Calculated properties

Compound; Space group; Functional; Modulus of rigidity [GPa]; Tensile modulus [GPa]; Poisson ratio; Crystallographic density D_x [g/cm^3]; B [GPa]; Universal anisotropy index A^U
triclinic Y3CoZn; P-1, #2; r2SCAN meta-GGA; 18.7; 50.0; 0.34; 5.38; 49.2; 2.1